HfSiO4 in I41/amd, F on O's site next to a vacancy of Hf by HSE06 (remark: the host may rearrange around F_O–v_Hf(+2); a lower state of F_O–v_Hf(+2) may be missing; the host may rearrange around v_Hf(+1)) -> binding energy of the complex (energy released on pairing) for F_O^• + V_Hf^• → (F_O-V_Hf)^•• 1.25 eV
4H-SiC, (F_i + C_i) complex by HSE06 (remark: the host may rearrange around C_i–F_i(+1)) -> metastable (2+/1+) CTL above the VBM 0.25 eV, metastable (2+/1+) CTL below the CBM 2.89 eV
rutile (TiO2), Al_i center by HSE06 -> spectral width of the emission at T = 300 K (h⁺ capture, initial q = +2) 0.67 eV
Cu3 La8 O16 in P1, triclinic, (010) slab, top layer O, then LaO, from the bulk band edges by HSE06 -> CBM depth below vacuum 3.2 eV
MgHgSe2 in P3m1, Hg and Mg on each other's sites, charge: 0 by r2SCAN+rVV10 -> site-exchange energy for two neighboring atoms -0.02 eV
Ni2 Zn20 Zr1 in Fd-3m, cubic, dilute Nb dopant by r²SCAN (remark: it replaces Zr; with a chemical potential of -2.37 eV for the replaced atom) -> enthalpy of dissolution of the solute from its elemental form -1.30 eV
wurtzite AlN, migration of the C_N–V_N pair, +2 charge state by r²SCAN (remark: this method missed its lab check) -> activation energy for migration in the (0 0 1) plane 3.42 eV
Co1 Pt2 in I4/mmm, tetragonal, (001) slab, top layer Pt, then Co by r²SCAN -> surface energy 1.6 J m⁻²
β-Ga2O3 in C2/m, Be on Ga's site next to Li on Ga's site by r²SCAN -> (0/1-) CTL above the VBM 0.57 eV, (1-/2-) CTL above the VBM 0.88 eV, (2-/3-) CTL above the VBM 1.52 eV
Au6 Sc1 Y1 in Pmm2, orthorhombic, (010) slab, top layer half a plane of Au, then ScAu by r²SCAN -> work function Φ 4.5 eV
As1 Cu1 Ga2 Te2 in I-4m2, tetragonal, Mg_Cu center by HSE06 -> (1+/0) CTL above the VBM 0.94 eV, (1+/0) CTL below the CBM 0.00 eV
Ca2 Cr1 O6 Ta1 in P21/c, monoclinic, (001) slab, top layer 2 O, then CrTa and, on the other side, top layer Ca2O2, then 2 O by r2SCAN+U -> average surface energy of the two slab faces 1.48 J m⁻², filled surface-state position with respect to the VB maximum 0.62 eV, empty surface state depth below EC 0.23 eV, mean tensile surface stress averaged over in-plane directions 1.0 N/m
LiPr2(CN2)2F3 in C2/c, neutral C vacancy, C-rich by r²SCAN -> formation energy before relaxation 8.30 eV, ΔM_tot (excluding 4f moments) 2 μ_B
GaCrSnO6 in P42nm, (101) surface, ending in O over GaO, from the bulk band edges by r²SCAN -> ionization energy 7.8 eV
C in Fd-3m, interstitial Cr by r2SCAN with HSE06 band edges -> ZPL position for hole capture by a center of charge -1 3.80 eV, relaxation energy E_rel (hole capture, initial charge -1) 0.14 eV, average phonon energy ⟨ħω⟩ for hole trapping at a defect of charge -1 120 meV, Huang–Rhys factor (lower bound) for hole capture in the -1 charge state 1.1, crossing-point barrier for nonradiative multiphonon hole capture by the center in charge state -1 24.72 eV, Eem (radiative h⁺ capture, initial charge -1) 3.66 eV
Fe2 Rb4 S5 in P-1, triclinic, (01-1) slab, top layer Rb, then 2 Rb by r2SCAN+rVV10 -> outward shift δz of outer Rb atoms with respect to mid-slab -0.22 Å
Na2ZnB6O11 in C2/c, (110) surface, ending in O over Na, O, B, BO and NaBO2 by r²SCAN -> outward shift δz of outer O atoms with respect to mid-slab -0.06 Å
monoclinic ScOF in P21/c, (11-1) surface, ending in F over O, from the bulk band edges by HSE06 -> CBM depth below vacuum 1.5 eV
C16H14K2N6O5 in C2, monoclinic by HSE06 -> computed band gap energy Eg of the free-standing monolayer 4.30 eV
B6 Ta5 in Cmmm, orthorhombic, dilute P dopant by r²SCAN (remark: it replaces B) -> dissolution energy at saturation 2.05 eV, ΔV 6.0 Å³ per solute atom
As4 Sr3 in Fdd2, orthorhombic, Sn_As center, site 16b at 0.09 0.5 0.0 by r2SCAN+rVV10 with HSE06 band edges -> (0/1-) CTL above the VBM 0.61 eV, (0/1-) CTL below the CBM 0.54 eV
Cd1 Mg1 S1 Se1 in R3m, rhombohedral, (11-20) slab, top layer Cd1 Mg1 S1 Se1, then Cd1 Mg1 S1 Se1, from the bulk band edges by HSE06 -> ionization energy 6.2 eV
C5H9CdClN2S3 in P-1, triclinic, (001) slab, top layer H (out of CH2), then H (out of CH), C (out of CH), CH (out of CH2) and 2 H by r2SCAN+rVV10 -> surface energy 0.1 J m⁻²
Cu3 O5 Sr2 in Immm, orthorhombic, (001) slab, top layer SrO, then CuO, from the bulk band edges by r²SCAN -> CBM depth below vacuum 2.3 eV
BaAl2Ge2O8 in C2/c, Sb on Ge's site, site 8f at 0.08 0.37 0.52 by r2SCAN with HSE06 band edges -> number of unpaired electrons in the +1 charge state 0.00, number of unpaired electrons in the 0 charge state 1, number of unpaired electrons in the -1 charge state 0.00
Mg2ZnSeS2 in Cmc21, Ni on Mg's site by r2SCAN with HSE06 band edges -> (1+/0) CTL above the VBM 0.66 eV, (1+/0) CTL below the CBM 3.16 eV, (0/1-) CTL above the VBM 2.72 eV, (0/1-) CTL below the CBM 1.09 eV
Ba2 O6 Sr1 W1 in C2/m, monoclinic, (11-1) slab, top layer O, then SrWO2, from the bulk band edges by r²SCAN -> ionization energy 5.5 eV
trigonal LaSc3(BO3)4, (01-12) slab, top layer half a plane of O, then ScB, half a plane of O and O, from the bulk band edges by r²SCAN -> CBM depth below vacuum 1.5 eV
α-Al2O3, (Zr_Al + La_Al) complex by HSE06 -> M_tot (q = +3) 2 μ_B, M_tot (q = +2) 1 μ_B, M_tot (q = +1) 0 μ_B, M_tot (q = 0) 1 μ_B, M_tot (q = -1) 2 μ_B
Ca4 Mn2 O7 in Cmce, orthorhombic, (100) slab, top layer 2 O, then 2 Ca by r2SCAN+U -> outward shift δz of outer O atoms with respect to mid-slab 0.00 Å
monoclinic HfO2, (Li_i + Zr_Hf) complex by r²SCAN (remark: some electrons of Zr_Hf–Li_i(0) may be the host's own; some electrons of Zr_Hf–Li_i(-1) may be the host's own) -> (0/1-) CTL above the VBM 4.55 eV
Li4 O5 W1 in P-1, triclinic, Nb_W center by r2SCAN with HSE06 band edges -> PL band width W(300 K) for electron capture by the 0 state 0.78 eV